{"compound": "tetragonal Co4Fe3Ge", "space_group": "P4/mmm", "system": "at a pressure of 2 GPa", "method": "HLE17", "magnetization M [Bohr magnetons per atom]": 1.9}